Calculated properties

Task: estimate the r2SCAN+rVV10 result for Se4TeZr in C2/m, #12.
Answer: E_hull 65 meV per atom, cohesion energy 3.98 eV per atom, mass density 5.51 g/cm^3 and ΔEf with SOC -0.763 eV per atom

Q: What does r²SCAN give for Mg3Sc4Th in P4/mmm, #123?
A: The ε1 at 633 nm is -6.2 and the absorptive part ε2 of the complex permittivity for 633 nm light is 22.

Q: What does r2SCAN+U give for Cu2F6Ni in C2/m, #12?
A: The magnetization M is 0.00 μB per atom.

Task: estimate the r²SCAN result for Y2Mo3O12 (yttrium molybdate) in Pba2, #32.
Answer: c-axis electron effective mass 1.9 m0, electron mass parallel to the a-axis 3.2 m0 and effective electron mass in the b direction 3.4 m0

Q: What does r2SCAN+U give for Co3LaO6 in C2/m, #12?
A: The stiffness coefficient c11 is 333 GPa, the stiffness coefficient c12 is 90.4 GPa, the stiffness coefficient c13 is 85.0 GPa, the stiffness coefficient c22 is 335 GPa, the stiffness coefficient c23 is 87.9 GPa and the stiffness coefficient c33 is 277 GPa.

Task: estimate the r²SCAN result for DyFe4Ge2 in P42/mnm, #136.
Answer: DOS(EF) 0.50 per eV per atom

Q: What does r²SCAN give for Zr3N4 in Pnma?
A: The effective electron mass in the b direction is 0.72 m0, the c-axis electron effective mass is 2.3 m0 and the electron mass parallel to the a-axis is 9.3 m0.

Task: estimate the r2SCAN+rVV10 result for NPdTe in P21/c, #14.
Answer: formation energy per atom -0.17 eV per atom